{"formula": "chalcopyrite-type CuFeSe2", "xc": "r²SCAN, averaged at 300 K", "average effective mass of holes [m₀]": 0.81}
{"formula": "zinc-blende SrO", "xc": "a calculation of effective masses (r²SCAN on HSE06's structure, without spin-orbit coupling)", "average effective mass of holes [m₀]": 2.82, "electron density-of-states effective mass [m₀]": 0.41, "electron effective mass in the lightest direction [m₀]": 0.41, "heaviest principal electron mass [m₀]": 0.41, "energy separation to the next conduction band at the CBM [eV]": 5.00, "m*_DOS,h [m₀]": 17.34, "experiment": "SrO (Fm-3m): electron mass = 0.77 m_e (polaron, Hall mobility)"}
{"formula": "SrNb2O4", "sg": "Pbcm", "xc": "r²SCAN, averaged at 300 K", "average effective mass of holes [m₀]": 0.69}
{"formula": "SnGeI4", "sg": "P2/m", "xc": "r²SCAN, averaged at 300 K", "average effective mass of holes [m₀]": 1.12}
{"formula": "tetragonal LiBO2", "xc": "a calculation of effective masses (r²SCAN on HSE06's structure, without spin-orbit coupling)", "average effective mass of holes [m₀]": 1.86, "electron density-of-states effective mass [m₀]": 0.54, "electron effective mass in the lightest direction [m₀]": 0.47, "heaviest principal electron mass [m₀]": 0.58, "energy separation to the next conduction band at the CBM [eV]": 1.03, "m*_DOS,h [m₀]": 4.68}
{"formula": "orthorhombic InAlSe3", "sg": "Cmc21", "xc": "a calculation of effective masses (r²SCAN on HSE06+D3's structure, without spin-orbit coupling)", "average effective mass of holes [m₀]": 0.77, "electron density-of-states effective mass [m₀]": 0.23, "electron effective mass in the lightest direction [m₀]": 0.20, "heaviest principal electron mass [m₀]": 0.31, "energy separation to the next conduction band at the CBM [eV]": 1.02, "m*_DOS,h [m₀]": 2.70}
{"formula": "ZnSnTa2O8", "sg": "P2", "xc": "r²SCAN, averaged at 300 K", "average effective mass of holes [m₀]": 4.02}
{"formula": "calcite-type AlBO3", "xc": "a calculation of effective masses (r²SCAN on HSE06's structure, without spin-orbit coupling)", "average effective mass of holes [m₀]": 1.87, "electron density-of-states effective mass [m₀]": 1.59, "electron effective mass in the lightest direction [m₀]": 1.02, "heaviest principal electron mass [m₀]": 1.08, "energy separation to the next conduction band at the CBM [eV]": 1.51, "m*_DOS,h [m₀]": 3.67}
{"formula": "tetragonal CsHgScI6", "sg": "I-4", "xc": "r²SCAN+rVV10, averaged at 300 K", "average effective mass of holes [m₀]": 2.45}
{"formula": "monoclinic CuSe2Br", "sg": "P21/c", "xc": "r²SCAN+rVV10, averaged at 300 K", "average effective mass of holes [m₀]": 1.60}
{"formula": "orthorhombic SrCoO2", "sg": "Fmmm", "xc": "r²SCAN, averaged at 300 K", "average effective mass of holes [m₀]": 3.81}
{"formula": "AsTeI", "sg": "P3m1", "xc": "r²SCAN, averaged at 300 K", "average effective mass of holes [m₀]": 0.55}
{"formula": "tetragonal RbSr2Nb3O10", "sg": "P4/mmm", "xc": "a calculation of effective masses (r²SCAN on HSE06's structure, without spin-orbit coupling)", "average effective mass of holes [m₀]": 3.67, "electron density-of-states effective mass [m₀]": 0.88, "electron effective mass in the lightest direction [m₀]": 0.30, "energy separation to the next conduction band at the CBM [eV]": 0.45, "m*_DOS,h [m₀]": 7.75, "minimum eigenvalue of the hole effective-mass tensor [m₀]": 2.45}
{"formula": "orthorhombic Ag2PbGeS4", "sg": "Ama2", "xc": "a calculation of effective masses (r²SCAN on HSE06's structure, without spin-orbit coupling)", "average effective mass of holes [m₀]": 1.05, "electron density-of-states effective mass [m₀]": 2.34, "electron effective mass in the lightest direction [m₀]": 0.28, "heaviest principal electron mass [m₀]": 1.92, "energy separation to the next conduction band at the CBM [eV]": 0.43, "m*_DOS,h [m₀]": 1.71}
{"formula": "rhombohedral TlInS2", "sg": "R-3m", "xc": "r²SCAN, averaged at 300 K", "average effective mass of holes [m₀]": 0.39}
{"formula": "TaSe2Br2", "sg": "C2/m", "xc": "a calculation of effective masses (r²SCAN on HSE06+D3's structure, without spin-orbit coupling)", "average effective mass of holes [m₀]": 1.53, "electron density-of-states effective mass [m₀]": 3.30, "lightest-direction m_e* (r2SCAN) [m₀]": 0.21, "heaviest principal electron mass [m₀]": 6.19, "energy separation to the next conduction band at the CBM [eV]": 1.52, "m*_DOS,h [m₀]": 2.89}